Simulation summary

When an unsupported (111) film with a thickness of 0.76 nm, made of RuSi [Pm-3m] (9 atomic layers, both faces Si-terminated, 300 K, current along [10-1]) is calculated with PBEsol + non-self-consistent spin-orbit coupling on rescaled r²SCAN geometries (remark: not checked against measurements), the ballistic conductance divided by width (G$_b$/W) is 6.41 G₀/nm, the conductance per unit cross-section in the ballistic limit is 0.657 ×10¹⁵ S/m², the ballistic G/A as a fraction of the bulk value is 1.52 and the bulk-normalized conductivity (CRTA, same τ as bulk) is 0.854.

We ran transition-state theory on RPBE//r²SCAN+rVV10 on the reaction SiH4(g) → SiH3* + H* (dissociative adsorption) at two neighbouring top atoms (bare C and bare C) on otherwise H-covered 4H-SiC(000-1) (0.98 nm² cell) (remark: r2SCAN+rVV10 missed its lab check on barriers; a spin crossing wasn't calculated; its electronic state is in doubt) and found that its log10 of the rate in s⁻¹ per unoccupied site for gas-phase reactant at 1 Torr crossing the barrier at 1100 °C is 1.7, its log10 of the rate in s⁻¹ per unoccupied site for gas-phase reactant at 1 Torr crossing the barrier at 1350 °C is 2.1 and its log10 of the rate in s⁻¹ per unoccupied site for gas-phase reactant at 1 Torr crossing the barrier at 1600 °C is 2.4.

When Cl replacing O ($\mathrm{Cl_{O}}$) in monoclinic ZrO$_2$ [P2$_1$/c] (charge 0, spin 1/2, on the O site with 3 Zr at a mean 2.09 Å, about C1 symmetry, nucleus: Zr with 7 O at 2.06 to 2.30 Å, 3.3 Å from the atom with the most spin) is calculated with r²SCAN on HSE06 geometries (remark: hardly checked against measurements for such a metal; the orbital term is left out, and may be large; the isotropic part lacks core polarization; in a test radical the isotropic part was over 25% off the all-electron value), the ⁹¹Zr dipolar hyperfine term T (A∥ = a$_{iso}$ + 2T) is -0.72 MHz.

We ran r²SCAN+rVV10 on a surface Zn atom (bonded to 3 O, and to O of the adsorbate; 1.6 Å below the adsorbate-free surface's top heavy atom) beside intact adsorbed acetic acid on bare amorphous InGaZnO$_4$ substrate (coverage 0.86 per nm²) (remark: one small patch, and a learned potential made the glass; at best metastable, as a reacted form is lower) and found that its minimum bond distance r$_{min}$(Zn–O) is 1.92 Å, its maximum Zn–O bond length is 2.00 Å and its Zn(surface)-O(adsorbate) bond distance is 1.99 Å.

When Si substituting for Mo at the Σ9 (114)[1-10] symmetric tilt grain boundary in bcc Mo (one Si atom per 0.21 nm² of boundary, pulled along its normal at 0 K with the lateral lattice held, 36-site bicrystal 4.5 Å across at its narrowest with boundaries 14 Å apart) is calculated with r2SCAN (remark: not checked against measurements; usually a few % past an instability), the theoretical strength σ$_{th}$ (maximum normal stress in tension) is 26.3 GPa.

We ran rev-vdW-DF2 on the reaction P2* → 2 P* on Si-terminated PtSi(011) (axes b < a < c) and found that its transition-state P–P bond length for the bond being broken is 2.92 Å, its abs(ν$_{imag}$) at the TS, rigid slab is 88 cm⁻¹, its Bader charge on the adsorbate in the transition state (net) is -0.62 e and its ZPE difference between transition state and initial state is -0.03 eV.

When an O atom (bonded to 3 In and 1 Ga; 3.14 Å from the defect) at an O vacancy (charge 0; the missing O was bonded to 3 In and 1 Zn; nearest metals In at 1.7 Å, In at 1.8 Å, In at 2.7 Å, Zn at 2.7 Å and In at 3.6 Å) in amorphous oxide with a metal composition of In:Ga:Zn = 5:1:3 is calculated with LAK on r²SCAN geometries (remark: such values missed their lab check; a learned potential made the glass), the NQCC C_Q for ¹⁷O is -1.59 MHz.

We ran RPBE//rev-vdW-DF2 on N-covered Pt(111) surface (atomic N adlayer) (1.29 nm² cell) and found that its adlayer formation energy per adsorbate at 0.8/nm², with gas-phase N$_2$ as the reference state is 0.64 eV, its adlayer formation energy per adsorbate at 2.3/nm², with gas-phase N$_2$ as the reference state is 0.66 eV, its adlayer formation energy per adsorbate at 4.7/nm², with gas-phase N$_2$ as the reference state is 0.87 eV, its adlayer formation energy per adsorbate at 5.4/nm², with gas-phase N$_2$ as the reference state is 0.92 eV, its adlayer formation energy per adsorbate at 7.0/nm², with gas-phase N$_2$ as the reference state is 1.13 eV and its adlayer formation energy per adsorbate at 9.3/nm², with gas-phase N$_2$ as the reference state is 1.43 eV.

We ran one-shot HSE06 on r²SCAN+rVV10 orbitals and geometries on a free-standing (01-11) film of 6 cation layers cut from hexagonal (P-3m1) La2O3 (indexed on a 3.9 × 3.9 × 6.1 Å cell, 2×1 cell, with 1 NH3 taken up on each face per 55 Å² cell) (remark: not checked against measurements; sensitive to the arrangement of H; the k-mesh can miss a band edge) and found that its ionisation energy I (mean of top and bottom faces) is 5.49 eV, its electron affinity averaged over both surfaces is 0.98 eV and its theoretical VBM–CBM gap (counting any surface states) is 4.50 eV.

When CCHCHCHC* → CHCHCHC* + C* on the Si-terminated C49-TiSi$_2$(021) surface (a < c < b) is calculated with harmonic transition-state theory on r²SCAN+rVV10//rev-vdW-DF2 (remark: the same calculation in rev-vdW-DF2 missed its lab check on barriers), the log10 k$_f$(200 °C) in s⁻¹ is 1.2, the log10 k$_f$(300 °C) in s⁻¹ is 3.3, the log10 k$_f$(400 °C) in s⁻¹ is 4.7 and the log10 k$_b$ (s⁻¹ per site, unit coverages) at 300 °C is 1.4.

We ran ωB97M-V//ωB97X-D3(BJ) on gaseous In(OiPr)2 (name: diisopropoxoindium) (remark: not checked against measurements) and found that its vertical IP is 7.82 eV, its EA_vert is 1.89 eV, its adiabatic electron affinity is 2.63 eV and its vertical detachment energy (VDE) of the anion is 3.09 eV.

We ran B3LYP-D4/C-PCM with no outer waters on aqueous-phase [Bi(NH$_3$)$_3$(H$_2$O)$_3$]3+ (roughly octahedral, singlet) and found that its O–H bond length for the most positively charged H is 0.972 Å, its ZPE correction is 491.6 kJ/mol and its CN of Bi is 6.

We ran HSE06+rVV10 on r²SCAN+rVV10 geometries on one Ag atom on free-standing monolayer 1H-WSe2 with two Se vacancies, one in each face and as close as they can be (remark: the same calculation in r2SCAN+rVV10 missed its lab check) and found that its E$_{ads}$ at the most favorable site, referenced to the isolated atom, positive for binding is 2.24 eV, its penetration transition-state energy vs. free atom is 0.91 eV, its energy at the global minimum site vs. adatom on the pristine sheet is -1.64 eV and its energy change from an adatom on the pristine sheet to the transition state for crossing the sheet is 1.51 eV.

We ran a collision-limit estimate on ωB97M(2)//PBE0-D3(BJ) on the gas-phase reaction LaCp2H → LaCp2 + H (remark: not checked against measurements) and found that its log10(k∞,max/s⁻¹) at 200 °C is -15.9, its log10(k∞,max/s⁻¹) at 300 °C is -10.4 and its log10(k∞,max/s⁻¹) at 400 °C is -6.6.

When the elementary step Al(CH$_3$)$_2$Cl* → Al(CH$_3$)$_2$* + Cl* on the Al-terminated (001) surface of θ-phase CuAl$_2$ at a preadsorbed Cu coverage of 21.9 nm⁻² (1.46 nm² cell) is calculated with harmonic transition-state theory on r²SCAN+rVV10//rev-vdW-DF2 (remark: the same calculation in rev-vdW-DF2 missed its lab check on clean surfaces' barriers; the surface itself rearranges; the layer rearranges into a lower form than its reference; an adsorbed state may be short-lived; it may split as it lands; the layer has a lower arrangement that the search missed; the barrier may be too high, as the path starts above the reactants' lowest state; counts from the reactant's rearranged layer; the top may be too high, as its layer is in a higher form than the reactant's; the layer is metastable), the log10 k$_f$(200 °C) in s⁻¹ is 8.0, the log10 k$_f$(300 °C) in s⁻¹ is 8.9 and the log10 k$_f$(400 °C) in s⁻¹ is 9.5.

We ran ωB97M-V/SMD//B3LYP-D4 with no outer waters on aqueous [Cu(C3H4N2)(OH)(H2O)3]⁺ (square pyramidal, doublet, ligand bound by 1 ring N, protonated at ring N; ligand, in any protonation state: imidazole) and found that its Wiberg bond index between Cu and the ring N of the ligand is 0.26, its WBI of the Cu–O(hydroxide) bond is 0.35, its minimum copper–water Wiberg bond index is 0.06 and its max. WBI(Cu–OH2) is 0.14.